Computed values

## Co2PdNi3As3 in Amm2
TM results
ΔH_f: -0.3 eV per atom